DFT results

| Compound | Space group | Case | Functional | Remark | Result |
|---|---|---|---|---|---|
| cubic Sc2O3 | - | (Si_Sc–F_O) defect complex | r2SCAN | - | lowest energy found relative to the nearest pair (charge +2, 4.65 Å apart) 0.57 eV; lowest energy found relative to the nearest pair (charge +2, 4.8 Å apart) 0.38 eV |
| V3Ca5O13 | P6_3/m | neutral Vac_Ca, site 4f at 1/3 2/3 0.0, Ca-rich | r2SCAN | - | formation energy 10.70 eV |
| Ti2Ba3O7 | I4/mmm | (001) facet, BaO termination above TiO2 | r2SCAN | - | surface energy 0.40 J/m² |
| BiLa3O3 | C2/m | (10-2) facet, 2 O termination above O | r2SCAN | - | work function 2.91 eV |
| Pd3CaBa2O6 | Fmmm | Co_Pd, site 8g at 0.33 0 0 | r2SCAN with HSE06 band edges | - | emission width at 300 K (electron capture at charge +1) 0.55 eV |
| KLaTe2 | R-3m | Mg on La's site | r2SCAN+rVV10 with HSE06 band edges | - | transition level above valence band (0/-1) 0.55 eV; transition level below conduction band (0/-1) 1.65 eV |
| double perovskite TaYBa2O6 | Fm-3m | Ba_Y | r2SCAN with HSE06 band edges | further charges may be stable; The perfect crystal gains by a distortion that a defect or a carrier set off in another calculation, so it is probably unstable at 0 K, and these numbers are for the undistorted form | zero phonon line (electron capture at charge 0) 3.85 eV; relaxation energy (electron capture at charge 0) 1.55 eV; mean phonon energy (electron capture at charge 0) 54 meV; classical barrier to nonradiative capture (electron capture at charge 0) 0.86 eV; emission peak if radiative (electron capture at charge 0) 2.30 eV; emission width at 300 K (electron capture at charge 0) 0.77 eV |
| Cu2LuO4 | I4_1/a | (211) facet, Cu termination above O, from the bulk band edges | r2SCAN | - | electron affinity 4.29 eV |